Simulation summary

DFT-PBEsol gives the band of the O-H stretch of weakly hydrogen-bonded OH bonded to Si (the higher in wavenumber of 2 such; one mode per cell) at the reacting site before the step O-SiMe3* + Sn(NMe2)4 → O-Sn(NMe2)3* + SiMe3(NMe2) (earlier: SiMe3(NMe2) binds at O-H and loses NMe2 as HNMe2) on hydroxylated α-cristobalite SiO₂(101) (single silanols, 4.9 OH/nm²) (1.6 nm² cell) (remark: not checked against measurements) a surface-normal component of the infrared intensity per cell of 0.3 km/mol.